Crystal  System  Functional  Nearest-neighbour distance dNN of Pb (neighbour: P), charge +1 [angstrom]  Pb displacement from the ideal lattice site, charge state +1 [angstrom]  Nearest-neighbour distance dNN of Pb (neighbour: P), charge 0 [angstrom]  Pb displacement from the ideal lattice site, charge state 0 [angstrom]  Nearest-neighbour distance dNN of Pb (neighbour: P), charge -1 [angstrom]  Pb displacement from the ideal lattice site, charge state -1 [angstrom]
gallium phosphide GaP  Pb_{Ga} center  HSE06  2.54  0.06  2.60  0.05  2.66  0.59